Calculated properties

DFT-r2SCAN run on CaY2Ga6 [P6/mmm] finished: wavelength (dip in reflectance) = 440 nm, reflectance (dip in reflectance) = 38 %